DFT results

## Nd2(CN2)3 (C2/m)
r2SCAN+rVV10 results
calculated density: 4.41 g/cc
energy relative to the most stable decomposition products: -300 meV/atom

## Ge2TeS2 (Cc)
DD-RSH-CAM with spin-orbit coupling results
computed DD-RSH-CAM minimum direct gap minus fundamental gap: 0.41 eV